DFT results

crystal  space group  case  theory  remark  result
pristine Ru(0001)  -  reaction HfCl4 → HfCl3* + Cl* at a full inhibitor layer of C6H6 (bound by C6H6 → C6H6*; 2.5 per nm²), 1.57 nm² supercell  rev-vdW-DF2//r²SCAN+rVV10  not checked against measurements; the inhibitors move aside, over an unknown barrier  transition-state energy (relative to the separated reactants) 0.41 eV; activation barrier (from the adsorbed state) 0.85 eV; shift of the transition-state energy by the inhibitor (inhibited less uninhibited surface, each at its best site) 2.73 eV; reaction energy (from the separated reactants to the adsorbed products) -0.03 eV
non-crystalline InGaZnO$_4$ with 6.9 surface OH per nm²  -  reaction O-H* + O-Sn(NMe2)3* → (O)2Sn(NMe2)2* + HNMe2 (later ligand exchange; following O-H* + Sn(NMe2)4 → O-Sn(NMe2)3* + HNMe2; the grafted Sn is bonded to two O of the surface), 1.16 nm² surface cell  rev-vdW-DF2//r²SCAN+rVV10  not checked against measurements; one patch of a glass that a learned potential made  reaction energy (to the separated products, at the best site found) 1.31 eV
α-quartz SiO2  P3221  F on O's site next to a vacancy of O, charge 0, spin 1/2, about C1 symmetry, nucleus: O with 2 Si at 1.62 to 1.65 Å, 1.65 Å from the atom with the most spin, the higher in isotropic coupling's size of 2 such  r²SCAN on HSE06 geometries  -  quadrupole coupling eQVzz/h of ¹⁷O -5.13 MHz; net spin on the atom (in its Voronoi cell) 0.055 electrons
interstitial hydrogen near the interface between Si$_3$N$_4$ and Si(001)  -  Δz = 8.5 Å into Si from interface 1, 2 Si bonded in the +1 state, 1 Si in the -1 state  DFT-HSE06  one site in one model; this method missed its lab check; includes rebonding  mass-weighted displacement ΔQ between the charge states (+1/-1) 4.6 amu^½ Å
pristine RuAl (110) facet  -  F atom (bonded to Mo, and to Ru of the surface) of intact adsorbed MoF6, adsorbed at a surface density of 1.00 × 10¹⁴ per cm²  r²SCAN ΔSCF on r²SCAN+rVV10 geometries  its lab check passed, but had no case like this; partly dissociated, with a bond stretched by over 18%; at best metastable, as a reacted form is lower  core-level F 1s binding energy (from the Fermi level, calibrated to one measured line) 684.29 eV
peroxide-type STH defect (q = +2) in a-InGaZnO (In/Ga/Zn = 2/3/1)  -  charge +2, as a peroxide ion, with O bonded to Ga at 1.91 Å, In at 2.29 Å, and O bonded to Ga at 2.10 Å, In at 2.34 Å  DFT-r2SCAN  a learned potential made the glass; the holes would rather be in the valence band  O-O bond length 1.501 Å; highest harmonic wavenumber of the defect's atoms, with the host held 865 cm-1; mean Bader charge of that O -0.73 e
amorphous Ga-Zn oxide (Ga:Zn = 1:2)  -  Zn atom (neighbours O at 1.88, 1.92 and 2.05 Å; nearest metal Zn at 2.66 Å; 2.2 Å from the defect) at an O vacancy (charge +1; the missing O was bonded to 1 Ga and 2 Zn; nearest metals Ga at 1.9 Å, Zn at 2.2 Å, Zn at 2.3 Å, Zn at 3.3 Å and Zn at 3.4 Å)  DFT-r2SCAN  a learned potential made the glass; this form is never the stable one in HSE06  net s spin on the atom (in its PAW sphere) 0.005 electrons; net p spin on the atom (in its PAW sphere) 0.008 electrons; net d spin on the atom (in its PAW sphere) 0.008 electrons
bare Mo(110)  -  full inhibitor layer of acetic acid (bound by AcOH → C2H3O* + O* + ½ H2), 1.54 nm² cell, 3.9 molecules per nm²  r²SCAN+rVV10  this method missed its lab check on layers' densities and losses; the first product reacted further  mean reaction energy per molecule -3.52 eV; reaction energy of putting back the most weakly held molecule -3.00 eV
the gas-phase dissociative ionization e⁻ + SiMe(NEt2) → Si(NEt2)⁺ + CH3 + 2 e⁻  -  -  r²SCAN-D4//ωB97X-D3(BJ)  not checked against measurements  thermochemical threshold energy at 0 K 9.00 eV
antipolar orthorhombic (Pbca) ZrO2 with Lu on 3.12% of the cation sites and Ta on 3.12% of the cation sites  -  stress-free, one quasi-random Zr30LuTaO64 cell  HSE06 on r²SCAN+rVV10 geometries  not checked against measurements  computed band gap (counting any defect levels) 5.26 eV
bare, unpassivated (0001) surface of the α polymorph of Al$_2$O$_3$  -  Cl atom (bonded to Ti, and to Al of the surface; Cl-Ti 2.47 Å, Cl-surface Al 2.27 Å) of intact adsorbed TiCl4, adsorbed at a surface density of 0.73 × 10¹⁴ per cm²  HSE06 ΔSCF on r²SCAN+rVV10 geometries  its lab check passed, but had no case like this; partly dissociated, with a bond stretched by over 18%  core-level Cl 2p3/2 binding energy (from the vacuum level of the adsorbate-free surface, calibrated to one measured line) 204.89 eV
N$_2$ adsorbed on the amorphous HfO$_2$ surface carrying 6.7 OH per square nanometre  -  undissociated, 0.84 molecules/nm²  r²SCAN+rVV10  one small patch, and a learned potential made the glass  net Bader charge on the adsorbate -0.02 e; vacuum level shift on adsorption -0.06 eV